Computed values

According to r2SCAN+rVV10, orthorhombic CuGeO3 has a bulk modulus K of 64 GPa. Measurements on it find a bulk modulus of 39.5 GPa (orthorhombic, hydrostatic pressure medium, high-pressure X-ray diffraction).
According to r2SCAN+U+rVV10, Ga2Mn5Cl12 in Pm, #6 has a formation energy of -1.4 eV/atom.